compound  symmetry  system  lab value  theory  remark  result
AgIn₃Ga₂S₄Se₄  P4̄, #81  -  -  r2SCAN meta-GGA  -  directionally averaged hole effective mass (harmonic mean) 0.913 mₑ; frequency of the highest optical mode at Γ in the computed cell 335.4 1/cm; alloy formation enthalpy from the P4̄2m parent compounds AgIn₅S₄Se₄ and AgGa₅S₄Se₄ 1.825 meV atom⁻¹
Zr2MoAu  P4/mmm  -  -  r2SCAN meta-GGA  -  basal-plane resistivity scaling figure of merit (ρ_0λ) 11.42 10⁻¹⁶ Ω m²; out-of-plane (c-axis) ρλ product 10.42 10⁻¹⁶ Ω m²
LiYS₂  I4₁/amd, #141  (001)-plane biaxial strain: +1.6%  -  DFT-LDA  -  ΔE vs. the undeformed cell 5.477 meV atom⁻¹; mean in-plane stress (negative in compression) 2.828 GPa
Ba₃CaP₄As₄  Cm, #8  -  -  DFT (PBEsol)  -  V/N 25 A^3/atom
Ba₂SiGe  Amm2, #38  -  -  MACE-MPA-0 (machine-learned potential)  -  V/N 33 A^3/atom
AgCuTlInSe₄  I4̄, #82  -  -  PET-OMat-S (machine-learned potential)  -  compression modulus 46 GPa
BaInAu₂Zn  I4̄m2, #119  -  -  DFT (PBEsol)  without LO-TO splitting  maximum zone-center phonon frequency (no LO-TO splitting) 143 1/cm
anatase TiO2  I41/amd  -  band gap 3.3 eV (anatase, approximate value)  DFT (PBEsol)  -  computed bandgap 2.1 eV